* F3 In1 V1 (space group Pm-3m): AM05 net moment 0.00 μB/atom
* 1T-manganese diselenide (space group P-3m1), +2.25% biaxial strain in the (0001) plane: r2SCAN+rVV10 net moment 1.02 μB/atom; vs experiment: MnSe2 (P-3m1): saturation moment per atom = 1.3 μB (monolayer, film, approximate, MBE-grown on GaSe-seeded GaAs)
* Cd2 Ti3 (space group R-3m), on the lattice of Ti3Al2: DFT (r2SCAN) net moment 0.47 μB/atom
* Co1 Cu2 (space group P-62m): AM05 net moment 0.54 μB/atom
* Au5 Mo1 (space group P2/m): DFT (r2SCAN) net moment 0.52 μB/atom
* Ba1 O6 Os1 Ru1 (space group P312): DFT (r2SCAN) (remark: doubtful) net moment 0.00 μB/atom
* YMn2GeSi (space group I4mm): vdW-DF net moment 0.80 μB/atom
* Co1 Cu1 Ni2 (space group P4/mmm), on the lattice of CoPt2Cu: DFT (LDA) net moment 0.74 μB/atom
* anti-ThCr2Si2-type Er2BiO2 (space group I4/mmm): PBEsol+SOC net moment 1.07 μB/atom
* β-erbium dihydride (space group Fm-3m), +2% biaxial strain in the (110) plane: DFT (r2SCAN) net moment 0.93 μB/atom
* Al1 Co6 In2 Zr3 (space group Immm): DFT (r2SCAN) net moment 0.26 μB/atom
* F6 Fe1 K1 (space group R-3m): r2SCAN+SOC net moment 0.37 μB/atom
* Co2 Cr1 (space group C2/m), on the lattice of CrRh2: DFT (PBEsol) (remark: doubtful) net moment 0.64 μB/atom
* Ag2 Ni1 O2 (space group R-3m): rev-vdW-DF2 net moment 0.12 μB/atom
* Al3 Fe2 Ru1 (space group P4/mmm): MGGAC net moment 0.59 μB/atom
* Al1 Mn2 Si1 (space group Immm): hybrid DFT (HSE06) (remark: doubtful: it relaxed to a cell whose proportions differ from the given one's by over 8%) net moment 1.87 μB/atom